First-principles data

compound  symmetry  functional  ratio of the density of states at the Fermi level to its mean on the emptier side  mean density of states on the emptier side [per eV per atom]
Hf3Se  Cmcm  r2SCAN meta-GGA  0.864  0.63
La3Pt3Bi4  I-43d  r2SCAN+rVV10  3.63  0.21